DFT results

wurtzite GaN [P63mc], Fe on Ga's site next to a vacancy of N, charge +3, spin 5/2, about C3v symmetry, nucleus: Ga with 4 N at 1.93 to 1.95 Å, 5.0 Å from the atom with the most spin, mean of 3 alike by hybrid DFT (HSE06) (remark: the isotropic part lacks core polarization) → ⁶⁹Ga isotropic hyperfine coupling 0.41 MHz, Ga-69 dipolar hyperfine constant A$_{dip}$ (A∥ = A$_{iso}$ + 2A_dip) 0.14 MHz